one Ne atom on free-standing monolayer 1H-MoS2 with O in place of one S of the upper face by RPBE-D3(0) on r2SCAN+rVV10 geometries (remark: r2SCAN+rVV10 missed its lab check on the few such cases measured; bonds of the sheet break open; new bonds form within the sheet; assumes that the spin changes freely; partly strain, at r2SCAN+rVV10's lattice constant) => barrier to pass through the sheet from its physisorption well on the upper side 8.77 eV
the gas-phase reaction TiCl2(OH)2 → TiCl2(OH) + OH by a collision-limit estimate on ωB97M(2)//PBE0-D3(BJ) (remark: not checked against measurements) => upper-limit estimate of log10(k∞ / s⁻¹) at T = 200 °C -29.4, upper-limit estimate of log10(k∞ / s⁻¹) at T = 300 °C -21.2, upper-limit estimate of log10(k∞ / s⁻¹) at T = 400 °C -15.5
PdAl (100) (space group No. 198), outer planes as cut: AlPd/AlPd/Pd/Al at depths of 0.0/1.0/2.4/2.5 Å by optB88-vdW//rev-vdW-DF2 (remark: not checked against measurements) => surface energy σ 1.46 J/m²
CHCHC* → CHC* + CH* step on the Ni-terminated (100) facet of δ-Ni₂Si, indexed with b < a < c by rev-vdW-DF2 => length of the breaking C-C bond at the TS 2.08 Å, ν‡ (magnitude of the imaginary frequency, fixed slab) 382 cm⁻¹, net QTAIM charge on the adsorbate in the transition state -1.37 e, zero-point energy contribution to the forward activation barrier -0.12 eV
dissociation of VOBr₃ into VBr₃ and O in the gas phase by CCSD(T)//ωB97X-D3(BJ) (remark: not checked against measurements; some of this molecule's thresholds have a large triples correction) => bond dissociation energy at 0 K 6.11 eV
a-InGaZnO₄ at a low density of 5.53 g/cm³, O atom (bonded to 1 In, 1 Ga and 1 Zn; 3.07 Å from the defect) at interstitial H (charge -1; as H on metal; nearest metals Zn at 1.7 Å, Ga at 1.8 Å, Zn at 2.2 Å, Ga at 2.9 Å and Ga at 3.1 Å) by r²SCAN (remark: not checked against measurements; a learned potential made the glass; usually not the lowest form at this charge; without the cell's charged background, about 0.2 eV higher per unit of positive charge; with the core hole its sign may differ) => O 1s binding energy shift without final-state effects, relative to the O average in the defect-free film -0.15 eV, initial-state chemical shift of the O 1s XPS binding energy from the same atom's defect-free value -0.15 eV
HfCl₄ on Si(111) whose top Si atoms each carry one H, molecular adsorption, coverage 0.87 nm⁻² by CCSD(T)-corrected RPA+rSE//r2SCAN+rVV10 (remark: not checked against measurements) => adsorption energy, negative when adsorption is favourable -0.39 eV
unsupported 5-cation-layer ZrO₂ (211) slab cleaved from the antipolar Pbca phase, orientation referred to a 10.1 Å × 5.3 Å × 5.1 Å cell, in-plane strain εxx = εyy = +1.5%, uncovered faces by r2SCAN+rVV10 (remark: not checked against measurements) => effective CN in cation plane 1, numbered from the surface inward and averaged over both faces 5.6, effective CN in cation plane 2, numbered from the surface inward and averaged over both faces 6.8, effective CN in cation plane 3, numbered from the surface inward and averaged over both faces 6.8
alpha-cristobalite SiO₂(101) with 4.9 surface NH₂ sites/nm², reaction N-H* + MoCl5 → N-MoCl4* + HCl, at a gas pressure of 10 Pa, in a 1.63 nm² simulation cell by transition-state theory on optB88-vdW//r2SCAN+rVV10 (remark: r2SCAN+rVV10 missed its lab check on sticking probabilities; the adsorbed by-product has given its proton to another atom; the slab has a lower form; the surface is metastable, as it has a lower form) => log10(net TOF / s⁻¹) at 150 °C, without competing reactions 4.1, log10(net TOF / s⁻¹) at 250 °C, without competing reactions 4.1, log10(net TOF / s⁻¹) at 350 °C, without competing reactions 4.1, log10(net TOF / s⁻¹) at 450 °C, without competing reactions 4.1
adsorbed SiCl₂CH₃ on the silicon-terminated (210) surface of TiSi (indexed with b < c < a) by RPBE//rev-vdW-DF2 (remark: the same calculation in rev-vdW-DF2 missed its lab check) => ΔE_form (ref. CH₄(g), SiH₄(g), HCl(g), H₂(g)) -1.55 eV
free pair of neutral carbon and arsenic atoms, state: lowest found, energy reference: free atoms by scalar-relativistic PBE0 (remark: not checked against measurements) => pair potential V(r) at r = 1.5 Å -3.602 eV
reaction NH3* + F* → NH2* + HF* on Ru(0001) precovered with 5.9 N per nm², surface cell area 1.02 nm² by r2SCAN+rVV10//rev-vdW-DF2 (remark: the same calculation in rev-vdW-DF2 missed its lab check on clean surfaces' barriers) => activation barrier from reactants adsorbed at infinite separation 1.34 eV, Ea,rev (from separately adsorbed products) 0.59 eV, TS energy shift, covered minus clean surface, gas-referenced 0.40 eV